Task: estimate the optPBE-vdW result for GaSc2Sn3 [I4_1/amd, tetragonal] (remark: doubtful: it includes the strain energy of another functional's geometry).
Answer: formation energy -0.5 eV atom⁻¹

Q: What does r2SCAN+D4 give for BiLiSr [Pnma, orthorhombic]?
A: The formation energy is -1.0 eV atom⁻¹.

Q: What does r2SCAN give for GdO12Sc4Y3 [Pm, monoclinic]?
A: The formation energy is -3.9 eV atom⁻¹.

Q: What does revTPSS give for ordered W2.5Mo0.5Ni [P-4m2, tetragonal] (remark: doubtful: it includes the strain energy of another functional's geometry)?
A: The formation energy is 0.1 eV atom⁻¹.

Task: estimate the LDA result for Ge3Si2C [I-4m2] (remark: doubtful: it includes the strain energy of another functional's geometry).
Answer: formation energy 0.4 eV atom⁻¹

Q: What does WC give for Fe5Ge3RuTi3 [Imm2, orthorhombic] (remark: doubtful: it includes the strain energy of another functional's geometry)?
A: The formation energy is -0.5 eV atom⁻¹.

Q: What does BEEF-vdW give for FeGeOSe [Pca2_1, orthorhombic] (remark: not the ground state)?
A: The formation energy is -0.6 eV atom⁻¹.

Q: What does PBEsol give for Ga6In3Mg6Tl [C2, monoclinic]?
A: The formation energy is -0.1 eV atom⁻¹.

In experiments on O4SiSr2 (orthorhombic, Pnma), the formation enthalpy is -2305 kJ/mol (298 K).
Q: What does SevenNet-l3i5 (machine-learned potential) give for O4SiSr2 [P2_1/m, monoclinic]?
A: The formation energy is -3.0 eV atom⁻¹.

Q: What does PBEsol give for B2GeMn5 [I4/mcm, tetragonal]?
A: The formation energy is -0.4 eV atom⁻¹.

Q: What does HSE06 give for Ag2Cr2Se6Ti [P-31m, trigonal] (remark: doubtful: it includes the strain energy of another functional's geometry)?
A: The formation energy is -0.8 eV atom⁻¹.

Task: estimate the HSE06+D3(BJ) result for S8Si3Zr [P-3m1, trigonal] (remark: doubtful: it includes the strain energy of another functional's geometry).
Answer: formation energy -0.9 eV atom⁻¹

Q: What does r2SCAN give for a sheet of AlGeTe3 [P-31m] (1 layer) (remark: doubtful: it includes the strain energy of another functional's geometry)?
A: The formation energy is -0.3 eV atom⁻¹.

Task: estimate the PET-OMat-S (machine-learned potential) result for HgMg2S3SeZn [Cm, monoclinic].
Answer: formation energy -0.9 eV atom⁻¹

Task: estimate the r2SCAN result for Fe2La2NP2 [C2/m, monoclinic].
Answer: formation energy -1.0 eV atom⁻¹

In experiments on CNNaS (Pnma), the formation enthalpy is -41.73 kcal/mol (thiocyanate, 298 K).
Task: estimate the r2SCAN+D3(BJ) result for CNNaS [Pnma, orthorhombic].
Answer: formation energy -0.5 eV atom⁻¹

Q: What does HSE06 give for Sc5Si2Te2 [Cmce] (remark: doubtful: it includes the strain energy of another functional's geometry)?
A: The formation energy is -1.1 eV atom⁻¹.

Task: estimate the OFR2 result for CoRhTiZn [F-43m, cubic] (remark: doubtful: it includes the strain energy of another functional's geometry).
Answer: formation energy -0.6 eV atom⁻¹

Task: estimate the PET-OMat-S (machine-learned potential) result for GaHf3MnSb2Zr2 [Amm2, orthorhombic].
Answer: formation energy -0.3 eV atom⁻¹

Task: estimate the PBEsol result for Pb4Se2SnTe3 [I4mm, tetragonal].
Answer: formation energy -0.4 eV atom⁻¹

Task: estimate the HSE06 result for F6GaLiTl2 [P-3m1, trigonal].
Answer: formation energy -2.5 eV atom⁻¹

Q: What does PET-OMat-S (machine-learned potential) give for Ag3Al4Cu2 [Fmm2, orthorhombic]?
A: The formation energy is -0.1 eV atom⁻¹.

Task: estimate the PBEsol result for In2Mg4N [I4_1/amd, tetragonal].
Answer: formation energy -0.4 eV atom⁻¹

Task: estimate the r2SCAN result for Y4HfN5 [I4/m].
Answer: formation energy -2.0 eV atom⁻¹

Task: estimate the LDA result for a 2D form of MoTaTe4 [Pmn2_1, orthorhombic] (1-layer) (remark: doubtful: it includes the strain energy of another functional's geometry).
Answer: formation energy -0.3 eV atom⁻¹

Task: estimate the PBEsol result for Ba5S4Te [I4/m].
Answer: formation energy -2.0 eV atom⁻¹

Q: What does r2SCAN give for CdGa4O7 [C2/c, monoclinic]?
A: The formation energy is -1.9 eV atom⁻¹.

Q: What does r2SCAN give for CaRuAsF [P4/nmm]?
A: The formation energy is -2.1 eV atom⁻¹.

Q: What does HSE06 give for Ca2O3Zn [Cmc2_1, orthorhombic]?
A: The formation energy is -2.4 eV atom⁻¹.

Task: estimate the SOGGA result for Ag2CuMg [Fm-3m, cubic] (remark: doubtful: it includes the strain energy of another functional's geometry).
Answer: formation energy -0.1 eV atom⁻¹

Q: What does WC give for HfZr7N8 [P-6m2] (remark: doubtful: it includes the strain energy of another functional's geometry)?
A: The formation energy is -1.9 eV atom⁻¹.

Q: What does PET-OMat-S (machine-learned potential) give for Pb5SnTe6 [C2/m, monoclinic]?
A: The formation energy is -0.4 eV atom⁻¹.